First-principles data

compound  space group  theory  remark  E_f [eV/atom]
Hf2TiO6  Immm  r2SCAN  doubtful: it includes the strain energy of another functional's geometry  -3.56
tetragonal YSiGeNbS8  I-4m2  LDA  -  -0.94
trigonal MnMoH  P3m1  PET-OMat-S (machine-learned potential)  -  0.06
trigonal TaWS2Se2  P3m1  PBE+D3(BJ)  -  -0.85